Compound; Symmetry; Case; Method; Remark; Result
dimerized Si0.5Ge0.5(100)-(2×1) with all dimer atoms singly capped by hydrogen; -; etch step H2O2(g) → H2O (near the surface, with no covalent bond to it) + O (on the site's neighbour Si and a further Si), with the surface's Si-Si parted (the first reaction of H2O2 near the Ge-Si back bond of (*Ge)(*Si)(*SiH)GeH), near the site: one Si that starts bonded to Si at 2.34, Si at 2.36, Si at 2.39 and Ge at 2.40 Å, 1.22 nm² cell; HSE06-D3(BJ)//r2SCAN+rVV10 with a ωB97M-V cluster correction; "r2SCAN+rVV10 missed its lab check on barriers; another bond may react more easily; one random arrangement of the alloy"; "forward barrier from the adsorbed state 1.34 eV; energy of the transition state with respect to the infinitely separated reactants 1.07 eV; reverse activation energy 6.13 eV; overall energy barrier (largest rise from any state to a later one) 1.34 eV"
the reaction Si(CH3)2(N(C(CH3)(NCH3))(CH3))* → Me-amd* + Si(CH3)2* on Co(0001); -; Me-amd: N,N'-dimethylacetamidinate; harmonic transition-state theory on RPBE//rev-vdW-DF2; -; "log10 kf(200 °C) in s⁻¹ 9.4; log10 kf(300 °C) in s⁻¹ 10.1; log10 kf(400 °C) in s⁻¹ 10.5; log10 kb (s⁻¹ per site, unit coverages) at 300 °C 6.5"
pre-reaction complex of the gas-phase protolysis GeCl4 + HN(CH3)2 → GeCl3N(CH3)2 + HCl; -; 2S+1 = 1; PBE0-D3(BJ)//ωB97X-D3(BJ); not checked against measurements; enthalpy relative to the separated reactants at 298 K -36.4 kJ mol⁻¹
BaZrO3; Pm-3m, #221; cleavage along the (100) plane, cubic perovskite structure, cleaved across a 2.10 Å interlayer gap, exposing an Zr,O layer on one surface and an Ba,O layer on the opposite surface; DFT-r2SCAN; "not checked against measurements; may depend on the slab's thickness"; "Griffith work of fracture after relaxation in a 1×1 in-plane cell (both fracture surfaces together) 2.33 J m-2; rigid W_sep (both faces together, unrelaxed) 2.56 J m-2; unrelaxed cleavage energy per broken bond 0.56 eV"
the gas-phase addition OsO4 + CH3OH → OsO3(CH3O)(OH); -; -; PW6B95-D3(BJ)//ωB97X-D3(BJ); not checked against measurements; enthalpy change from reactants to products at 298 K 59.5 kJ mol⁻¹
a-GaZnO (Ga:Zn = 1:2); -; O atom (bonded to 4 Zn at 1.92 to 2.04 Å), defect-free quenched configuration #7; HSE06 on r2SCAN geometries; "such values missed their lab check; a learned potential made the glass"; ¹⁷O C_Q 3.25 MHz
the gas-phase oxygen transfer Rh(EtCp) + N2O → RhO(EtCp) + N2; -; -; ωB97M-V//ωB97X-D3(BJ); "this method missed its lab check on activation energies; spin-contaminated; part of the path wasn't followed, so the barrier may be higher; a far lower saddle may exist"; ΔH‡(298 K) from separated reactants on the singlet surface 20.8 kJ mol⁻¹
amorphous Ga-Zn oxide (Ga:Zn = 5:1); -; "O atom (bonded to 2 Ga and 1 Zn; 3.70 Å from the defect) at interstitial H (charge -1; as a hydroxyl; nearest metals Ga at 2.4 Å, Zn at 2.5 Å, Zn at 2.5 Å, Ga at 2.6 Å and Ga at 2.7 Å)"; HSE06 on r2SCAN geometries; "such values missed their lab check; a learned potential made the glass; metals trap two of the electrons; includes a lasting rearrangement of the glass"; ¹⁷O C_Q 5.31 MHz
clean Cu(111); -; reaction Pt(MeCp)Me3 → Pt(MeCp)Me2* + Me* (dissociative adsorption), 0.88 nm² surface cell; r2SCAN+rVV10; -; zero-point vibrational contribution to ΔE_ads in the pre-reaction state -0.04 eV
amorphous HfO2 film on amorphous Al2O3; -; "O atom (bonded to 3 Al at 1.78 to 1.93 Å; 4.3 Å from the defect's centre; 5.1 Å into the amorphous Al2O3 from the other interface) at an O vacancy (charge +2; 4.2 Å into the amorphous Al2O3 from the interface) in a stack"; HSE06 ΔSCF; "atoms' shifts narrowly missed their lab check; one small model of the interface; includes a wider rearrangement of the stack"; defect-induced shift in the O 1s binding energy of the same atom 1.84 eV
amorphous oxide with a metal composition of In:Ga:Zn = 2:3:1; -; "Zn atom (bonded to 4 O; 3.46 Å from the defect) at an O vacancy (charge +2; the missing O was bonded to 1 In and 2 Ga; nearest metals Ga at 2.4 Å, In at 2.5 Å, Ga at 3.4 Å, In at 3.4 Å and Ga at 3.4 Å)"; HSE06 on r2SCAN geometries; "such values missed their lab check; a learned potential made the glass; includes a lasting rearrangement of the glass"; zinc-67 quadrupolar coupling C_Q -27.7 MHz
AlN; -; Si-Si pair (Si_Al–Si_Al), charge 0, atom: N with 1 Si at 1.71 Å and 2 Al at 1.86 Å, 1.7 Å from the defect; r2SCAN ΔSCF; such values missed their lab check; "N 1s BE shift vs. pristine crystal -0.48 eV; initial-state term of ΔEB(N 1s) (defective minus perfect crystal) -0.40 eV; final-state contribution to the N 1s core-level shift relative to the perfect crystal -0.08 eV"
α-cristobalite SiO2(101) with an F coverage of 4.9 nm⁻²; -; ligand transfer F* + ZrCl4 → Cl* + ZrFCl3, which hands Cl to a top Si atom (originally bonded to 3 O and 1 F), 1.63 nm² surface cell; transition-state theory on rev-vdW-DF2//r2SCAN+rVV10; "r2SCAN+rVV10 missed its lab check on barriers; a higher saddle may lie on the way"; "log10 r (r in s⁻¹ per free site) from the gas phase at 1 Torr, 150 °C -8.3; log10 r (r in s⁻¹ per free site) from the gas phase at 1 Torr, 250 °C -6.7; log10 r (r in s⁻¹ per free site) from the gas phase at 1 Torr, 350 °C -5.5; log10 of the rate constant (s⁻¹) from the adsorbed state at 150 °C 0.0; log10 of the rate constant (s⁻¹) from the adsorbed state at 250 °C 2.2; log10 of the rate constant (s⁻¹) from the adsorbed state at 350 °C 3.7"
a-GaZnO (Ga:Zn = 2:1); -; "Ga atom (bonded to 4 O; 3.70 Å from the defect) at an O vacancy holding one H (charge +1; as H on metal; the missing O was bonded to 2 Ga and 1 Zn; nearest metals Ga at 2.1 Å, Zn at 2.4 Å, Ga at 2.5 Å, Ga at 2.6 Å and Zn at 3.2 Å)"; LAK on r2SCAN geometries; "such values missed their lab check; a learned potential made the glass; the sign means little, as η is near 1"; ⁷¹Ga quadrupolar coupling constant C_Q 11.3 MHz
corundum (Al2O3); -; Ca-N pair (Ca_Al–N_O), minimum-energy configuration at every charge state; DFT-r2SCAN; "the pair may not be bound; not checked against measurements"; "lowest eigenvalue of the elastic dipole tensor in charge state -2, with the Fermi level at the VBM (positive for lattice expansion) 10.0 eV; elastic dipole tensor, middle principal component, q = -2, EF at VBM, positive if the defect expands the lattice 35.8 eV; largest principal value of the elastic dipole tensor in charge state -2 with the Fermi level at the VBM (positive for lattice expansion) 36.7 eV"
V_O near the SiO2/Ge(001) interface; -; site in the amorphous SiO2 film, 2.8 Å off interface 2, CN = 2 (Si); DFT-HSE06; "one site in one model; one charge is only metastable; this method missed its lab check"; "Fermi energy relative to the Ge VBM at which charge states +1 and 0 are equally stable -1.80 eV; separation of the Ge conduction-band bottom from the +1/0 charge-state transition level, E_CBM − ε 2.47 eV; (+1/0) charge transition level above the VBM of amorphous SiO2 1.88 eV; energy from the +1/0 transition level up to the amorphous SiO2 CBM 5.59 eV"